compound	symmetry	theory	net spin moment [Bohr magnetons per atom]
Ta$_2$MgN$_4$	#63	HSE	0.00
zirconium tungstate	#198	HSE	0.00